{"formula": "Ga4AlPAs4", "sg": "Cm", "case": "neutral P-on-As antisite (site 1 of 4), 30-atom cell, from the pure elements", "xc": "DFT-PBEsol", "formation energy [eV]": -0.25}